DFT results

clean Si(100)-p(2×2) with buckled dimers, surface Si atom (bonded to 3 Si, and to O of the adsorbate; 0.4 Å below the adsorbate-free surface's top heavy atom) beside reacted W(CO)6 (split into C5O5W (on Si) and CO (on Si)), coverage 0.85 per nm² / r2SCAN+rVV10 (remark: other products may be lower) / smallest bonded Si–Si distance 2.36 Å / longest Si-Si bond distance 2.42 Å / r(Si_surf–O_ads) 1.90 Å
clean (001)-oriented C54 TiSi2 surface, surface Si atom (bonded to 2 Si and 4 Ti, and to Co of the adsorbate; level with the adsorbate-free surface's top heavy atom; one of 2 alike) beside intact adsorbed CoCp2, coverage 0.64 per nm² / r2SCAN+rVV10 (remark: the thin slab distorts; the surface is metastable, as it has a lower form; partly dissociated, with a bond stretched by over 18%) / smallest bonded Si–Si distance 2.50 Å / longest Si-Si bond distance 2.52 Å / minimum Si–Ti bond length 2.59 Å / largest bond length d(Si–Ti) 2.86 Å / r(Si_surf–Co_ads) 2.18 Å
H-terminated Si0.5Ge0.5(100)-(2×1) (one H per dimer atom), surface Si atom (bonded to 2 Si and Ge, and to O of the adsorbate; 1.3 Å below the adsorbate-free surface's top heavy atom) beside adsorbed atomic O, coverage 0.82 per nm² / r2SCAN+rVV10 (remark: one random arrangement of the alloy; a bond of the surface opens) / smallest bonded Si–Si distance 2.37 Å / longest Si-Si bond distance 2.38 Å / internuclear distance of the silicon-germanium bond 2.38 Å / r(Si_surf–O_ads) 1.65 Å